Computed values

HSE06 (relaxed in HSE06) gives a substitutional fluorine impurity (F_O) in amorphous InGaZnO4 prepared by melt quenching at 3 K/ps (first coordination shell of the O site before defect formation: Ga 1.90 Å, Zn 1.92 Å, Zn 2.01 Å, In 2.30 Å) (remark: a learned potential made the glass; not checked against measurements; one site in one model; a lower form of another sort isn't counted) a (-1/+1) defect level below the bottom of the conduction band of -1.12 eV.
DD-PBE0 gives interstitial oxygen in amorphous indium gallium oxide (In:Ga = 1:1) (at a site where it rests at charge 0 as a peroxide ion, with O bonded to In at 2.24 Å, In at 2.39 Å, In at 2.63 Å, and O bonded to In at 2.13 Å, In at 2.17 Å, Ga at 2.34 Å) (remark: a learned potential made the glass; not checked against measurements, and a related check on crystals missed; a single hole may be bound too weakly; one site in one model; a lower form of another sort isn't counted) a (-1/0) defect level below the bottom of the conduction band of 1.00 eV, a (-2/-1) defect level below the bottom of the conduction band of 1.99 eV, an acceptor ionization energy (-1/0) of 2.50 eV and a (-2/-1) defect level above the top of the valence band of 1.51 eV.
HSE06 hybrid DFT predicts that H interstitial in amorphous In2O3 (independent structural model 4 with 180 atoms) (remark: a learned potential made the glass; not checked against measurements; the RPA puts such levels lower in energy) has a position of the (+1/-1) defect level below the bottom of the conduction band (energetically most favourable site for each charge, hydride centres only at -1) of -1.18 eV.
HSE06 (relaxed in HSE06) predicts that interstitial H in amorphous Ga-Zn oxide (Ga:Zn = 5:1) (174-atom sample no. 8) (remark: a learned potential made the glass; not checked against measurements; the RPA puts such levels lower in energy) has a position of the (+1/-1) defect level below the bottom of the conduction band (energetically most favourable site for each charge, hydride centres only at -1) of -0.23 eV and an E_CBM − ε(+1/-1), each charge state in its own ground-state site of -0.14 eV.
HSE06 hybrid DFT gives substitutional F at the O site in a-InGaZnO with In:Ga:Zn = 3:2:1 (site-averaged) (remark: a learned potential made the glass; not checked against measurements; some of its traps are shallow in r2SCAN, and may ionise in a larger cell) a (-1/+1) defect level below the bottom of the conduction band of -0.86 eV.
HSE06 hybrid DFT gives interstitial hydrogen in amorphous indium zinc oxide (In:Zn = 2:1) (independent structural model 3 with 168 atoms) (remark: a learned potential made the glass; not checked against measurements; the RPA puts such levels lower in energy) a position of the (+1/-1) defect level below the bottom of the conduction band (energetically most favourable site for each charge, hydride centres only at -1) of -1.41 eV and an E_CBM − ε(+1/-1), each charge state in its own ground-state site of -0.83 eV.
HSE06 hybrid DFT gives one N atom replacing one O atom in amorphous In-Ga oxide (In:Ga atomic ratio 1:2) (O site, d(Ga–O) = 1.84, 1.88 Å and d(In–O) = 2.17 Å in the defect-free cell) (remark: a learned potential made the glass; not checked against measurements, and a related check on crystals missed; a single hole may be bound too weakly; one site in one model) a (-1/0) defect level below the bottom of the conduction band of 0.91 eV and an acceptor ionization energy (-1/0) of 1.86 eV.
HSE06 hybrid DFT gives H interstitial in amorphous In-Ga-Zn-O (In:Ga:Zn = 3:1:1) (site-averaged) (remark: a learned potential made the glass; not checked against measurements; the RPA puts such levels lower in energy) an energy below the CB edge at which the +1 and -1 charge states have equal formation energies (only the hydride counted for -1) of -1.15 eV.
r2SCAN meta-GGA gives one N atom replacing one O atom in amorphous In-Ga oxide (In:Ga atomic ratio 2:1) (original O-site coordination: 1 Ga + 2 In at 1.90, 2.03 and 2.18 Å, respectively) (remark: a learned potential made the glass; not checked against measurements, and a related check on crystals missed; the RPA puts such levels lower in energy; one site in one model) a (-1/+1) defect level below the bottom of the conduction band of -0.02 eV.
r2SCAN meta-GGA predicts that N on O's site in amorphous In-Ga-Zn oxide (In:Ga:Zn = 1:2:1) (at an O site originally bonded to Ga at 1.86 Å, In at 2.06 Å, In at 2.16 Å) (remark: a learned potential made the glass; not checked against measurements, and a related check on crystals missed; the RPA puts such levels lower in energy; one site in one model; may include the glass's own relaxation) has a (-1/+1) defect level below the bottom of the conduction band of 0.69 eV.
HISS predicts that interstitial oxygen in amorphous gallium zinc oxide (Ga:Zn = 1:5) (site where the 0 charge state forms a peroxide anion, one O coordinated to three Zn at 2.01, 2.05 and 2.08 Å, the other to two Zn at 2.00 and 2.14 Å) (remark: a learned potential made the glass; not checked against measurements, and a related check on crystals missed; one site in one model; includes a lasting rearrangement of the glass) has a (-2/0) defect level below the bottom of the conduction band of 1.52 eV and a (-2/0) defect level above the top of the valence band of 1.94 eV.
HSE06 (relaxed in HSE06) predicts that F on O's site in amorphous In-Zn oxide (In:Zn = 1:5) (at an O site originally bonded to Zn at 1.90 Å, Zn at 1.91 Å, Zn at 1.92 Å, In at 2.30 Å) (remark: a learned potential made the glass; not checked against measurements; one site in one model; may include the glass's own relaxation; the ion has left its site, so it's more like an interstitial near a neutral vacancy) has a (-1/+1) defect level below the bottom of the conduction band of -0.47 eV.